compound & symmetry & case & functional & remark & energy of substitution [eV] \\
\hline
rhombohedral ordered In$_{0.5}$Ga$_{0.125}$Al$_{0.375}$Sb & R3m, No. 160 & silicon incorporated on the indium sublattice (Si$_\text{In}$) (site 1 of 2), 1 in 8 & r2SCAN+SOC & doubtful: it includes the strain energy of another functional's geometry & 1.55 \\